Formula	Space group	System	Theory	Result	experiment
Co2Hf2InIr2Zn	P-4m2	-	TPSS	magnetic moment 0.1 μ_B/atom	-
Hg3Mg3Se4Te2	P3m1	at 2 gigapascals	HSE06	mean atomic volume 29 Å³/atom	-
HgMn2STe4Zn2	P1	-	SevenNet-0 (machine-learned potential)	formation energy per atom -0.3 eV atom⁻¹	-
GaIn4Ti5	P4/mmm	+3% axial strain along [110] at fixed cross-section	r2SCAN	N(E) within ~0.2 eV of EF 0.747 states/eV per atom; σ (uniaxial, tension positive) 4.833 GPa	-
Au5GeZn4	P4/mmm	at 16 gigapascals	r2SCAN	mean atomic volume 15 Å³/atom	-
NiPd5Si3	I-4m2	uniaxial [100] strain of -1%	r2SCAN	c-axis length 16.64 Å; volumetric mass density 8.436 g/cm³; average nearest-neighbor distance 2.407 Å; distance from silicon to the closest atom in its first coordination shell 2.368 Å; longest Si–neighbour distance in the first coordination sphere 2.503 Å; average transverse strain 0.348 %	-
LaMnNSi	P4/nmm	uniaxial [001] strain of -3.6%	PBEsol	magnetic moment 0.3 μ_B/atom	-
S3Sc2	Fddd	-	LDA	calculated VBM–CBM gap 0.9 eV	band gap 2.78 eV